{"compound": "Tb2GaSe", "space_group": "Cmcm, #63", "method": "r2SCAN", "crystallographic density Dx [g/cm³]": 8.07, "energy above the lowest-energy combination of other phases [meV/atom]": -7, "total density of states (TDOS) at EF [per eV per atom]": 0.38}
{"compound": "Ca2CdS3", "space_group": "Fdd2, #43", "method": "r2SCAN", "crystallographic density Dx [g/cm³]": 2.75, "energy above the lowest-energy combination of other phases [meV/atom]": 229, "atomization energy per atom [eV/atom]": 4.03}
{"compound": "SmPdGa3", "space_group": "I-4m2, #119", "method": "r2SCAN+rVV10", "crystallographic density Dx [g/cm³]": 8.40, "energy above the lowest-energy combination of other phases [meV/atom]": 29, "total density of states (TDOS) at EF [per eV per atom]": 0.35}
{"compound": "CaPt3", "space_group": "Pm-3m, #221", "method": "r2SCAN", "crystallographic density Dx [g/cm³]": 15.44, "energy above the lowest-energy combination of other phases [meV/atom]": 188, "atomization energy per atom [eV/atom]": 5.40, "total density of states (TDOS) at EF [per eV per atom]": 1.00}
{"compound": "Sc2Rh5P2", "space_group": "P4/mmm, #123", "method": "r2SCAN", "crystallographic density Dx [g/cm³]": 8.27, "energy above the lowest-energy combination of other phases [meV/atom]": 17, "atomization energy per atom [eV/atom]": 5.71, "total density of states (TDOS) at EF [per eV per atom]": 0.39}
{"compound": "Ca7MgF16", "space_group": "Fm-3m, #225", "method": "PBE0", "crystallographic density Dx [g/cm³]": 3.20, "energy above the lowest-energy combination of other phases [meV/atom]": 39}
{"compound": "Nd7DySe8", "space_group": "Fm-3m, #225", "method": "r2SCAN+rVV10", "crystallographic density Dx [g/cm³]": 7.23, "energy above the lowest-energy combination of other phases [meV/atom]": 4, "total density of states (TDOS) at EF [per eV per atom]": 0.45}
{"compound": "Ra6VO8", "space_group": "Fm-3m, #225", "method": "r2SCAN", "crystallographic density Dx [g/cm³]": 7.77, "energy above the lowest-energy combination of other phases [meV/atom]": 208, "atomization energy per atom [eV/atom]": 4.91, "total density of states (TDOS) at EF [per eV per atom]": 0.28}
{"compound": "NdSb", "space_group": "Fm-3m, #225", "method": "r2SCAN+rVV10", "crystallographic density Dx [g/cm³]": 6.84, "energy above the lowest-energy combination of other phases [meV/atom]": -262, "total density of states (TDOS) at EF [per eV per atom]": 0.11}
{"compound": "Ba2Cu2HfSe5", "space_group": "C2/m, #12", "method": "r2SCAN+rVV10", "crystallographic density Dx [g/cm³]": 6.58, "energy above the lowest-energy combination of other phases [meV/atom]": -6, "atomization energy per atom [eV/atom]": 4.80}
{"compound": "CaMg4Zn", "space_group": "P63/mmc, #194", "method": "r2SCAN", "crystallographic density Dx [g/cm³]": 2.39, "energy above the lowest-energy combination of other phases [meV/atom]": 15, "atomization energy per atom [eV/atom]": 1.83, "total density of states (TDOS) at EF [per eV per atom]": 0.42}
{"compound": "Zr3NiC", "space_group": "Cmcm, #63", "method": "r2SCAN", "crystallographic density Dx [g/cm³]": 6.83, "energy above the lowest-energy combination of other phases [meV/atom]": 24, "atomization energy per atom [eV/atom]": 6.47, "total density of states (TDOS) at EF [per eV per atom]": 0.61}